crystal  symmetry  case  theory  remark  highest-frequency Γ mode without LO–TO splitting [cm⁻¹]
As3P  P-1  -  LDA  without LO-TO splitting  327
cubic Ti3Rh  Pm-3n, #223  -  PBEsol  without LO-TO splitting  309
In4Al2AsPSb4  C2  -  SevenNet-l3i5 (machine-learned potential)  without LO-TO splitting  346
monoclinic Nb5Ti  C2/m, #12  -  PBEsol  without LO-TO splitting  199
monoclinic In2BNAs2  Cm, #8  lattice fixed to that of In2BNP2  PBEsol  without LO-TO splitting  1021
CrB-type YSi  Cmcm  +1.6% uniaxial strain along [100], other dimensions held  r²SCAN  without LO-TO splitting  332
tetragonal Ba2Ca2As2O  I4/mmm, #139  -  r²SCAN  without LO-TO splitting  323
SiGe4C  P3m1  +0.75% uniaxial strain along [1-100]  GFN1-xTB (tight binding)  without LO-TO splitting  528
Ba2Sb  I4/mmm  -  PET-MAD-S 1.6 (machine-learned potential)  without LO-TO splitting  110
cubic RuZnGaAl  F-43m, #216  -  HSE06  without LO-TO splitting  274
eta-AuSn4  Ccce  -  SevenNet-l3i5 (machine-learned potential)  without LO-TO splitting  117
orthorhombic SrP  Immm, #71  -  PET-OMat-S (machine-learned potential)  without LO-TO splitting  419